Calculated properties

1. conversion of surface-bound Al(CH$_3$)$_3$ and MoO$_2$I$_2$ into surface-bound Al(CH$_3$)$_3$I and MoO$_2$I on Mo(110): harmonic transition-state theory on r²SCAN+rVV10//rev-vdW-DF2 (remark: the same calculation in rev-vdW-DF2 missed its lab check on barriers; an adsorbate has partly split; a pose with a barely broken bond is lower; a bond is so stretched that an adsorbate may be little more than its pieces; close to its periodic image, so may depend on the cell's size; only an estimate, as no saddle converged) log₁₀(k_−1/s⁻¹), reverse step, per site with θ = 1 for each reacting adsorbate, T = 300 °C 9.0